r²SCAN run on In3Ca4Li (space group R32, rhombohedral) finished: ΔE_f = -0.50 eV atom⁻¹
r²SCAN run on Y4Al4O11 (space group P1) finished: ΔE_f = -3.46 eV atom⁻¹
r2SCAN+rVV10 run on CdHg2TeSe2 (space group Cmc2_1, orthorhombic) finished: ΔE_f = -0.34 eV atom⁻¹
HSE run on 4H-ZnS finished: ΔE_f = -0.97 eV atom⁻¹; vs experiment: ZnS (β, F-43m): formation enthalpy -203 kJ/mol
r²SCAN run on barytocalcite BaCaC2O6 finished: ΔE_f = -2.44 eV atom⁻¹
r²SCAN run on Lu3Au3Sb4 (space group I-43d) finished: ΔE_f = -0.79 eV atom⁻¹
r²SCAN run on Gd2NaSe3 (space group C2/m, monoclinic) finished: ΔE_f = -1.98 eV atom⁻¹
r²SCAN run on CuAsO3 (space group R-3, rhombohedral) finished: ΔE_f = -0.95 eV atom⁻¹
r²SCAN run on IrIn (space group Pm-3m) finished: ΔE_f = -0.12 eV atom⁻¹
r²SCAN run on NiCo3Si8 (space group Pm-3m, cubic) finished: ΔE_f = -0.42 eV atom⁻¹
r²SCAN run on MgCr2Se4 (space group C2/m) finished: ΔE_f = -1.02 eV atom⁻¹
r²SCAN run on AgCu4Nd (space group F-43m, cubic) finished: ΔE_f = -0.18 eV atom⁻¹
r²SCAN run on Pd2LaTe2 (space group Pnma, orthorhombic) finished: ΔE_f = -1.05 eV atom⁻¹
r²SCAN run on stannite SnFeCu2Te4 finished: ΔE_f = -0.14 eV atom⁻¹
r²SCAN run on AlRe (space group P4/nmm, tetragonal) finished: ΔE_f = -0.36 eV atom⁻¹
r²SCAN run on SnTiO4 (space group I4_1/amd, tetragonal) finished: ΔE_f = -2.18 eV atom⁻¹
HSE run on Mo3As2O12 (space group P21/c) finished: ΔE_f = -1.62 eV atom⁻¹
r2SCAN+rVV10 run on NaHf3S6 (space group P-3m1) finished: ΔE_f = -1.76 eV atom⁻¹
r²SCAN run on InScTe3 (space group C2/m, monoclinic) finished: ΔE_f = -0.89 eV atom⁻¹
r²SCAN run on skutterudite IrP3 finished: ΔE_f = -0.75 eV atom⁻¹
r²SCAN run on Ti3Ba4O10 (space group Fmm2, orthorhombic) finished: ΔE_f = -3.35 eV atom⁻¹
HSE run on LiNbO3-type TiZnO3 finished: ΔE_f = -2.50 eV atom⁻¹; vs experiment: TiZnO3 (R-3): formation enthalpy -309.1 kcal/mol (298 K)
r2SCAN+rVV10 run on Ta2O5 (space group C2, monoclinic) finished: ΔE_f = -2.73 eV atom⁻¹; vs experiment: Ta2O5 (β, orthorhombic): formation enthalpy -3.0313 eV/atom
r²SCAN run on MgCa3Te4 (space group R-3m, rhombohedral) finished: ΔE_f = -1.68 eV atom⁻¹
r2SCAN+rVV10 run on Y2PdSb2 (space group P63mc) finished: ΔE_f = -1.26 eV atom⁻¹
r2SCAN+rVV10 run on Cu2Pr4O7 (space group C2/m, monoclinic) finished: ΔE_f = -2.88 eV atom⁻¹
HSE run on Zn8TeS7 (space group F-43m, cubic) finished: ΔE_f = -0.89 eV atom⁻¹
r2SCAN+U run on spinel Co2MgO4 finished: ΔE_f = -1.78 eV atom⁻¹
r2SCAN+rVV10 run on NaRbS (space group P4/nmm, tetragonal) finished: ΔE_f = -1.30 eV atom⁻¹
r2SCAN+rVV10 run on Sn7Co2La3 (space group Cmmm, orthorhombic) finished: ΔE_f = -0.59 eV atom⁻¹
r²SCAN run on Sn3CoFe2 (space group Cmmm, orthorhombic) finished: ΔE_f = 0.09 eV atom⁻¹
r²SCAN run on Hf4BN3 (space group Pm-3m, cubic) finished: ΔE_f = -1.67 eV atom⁻¹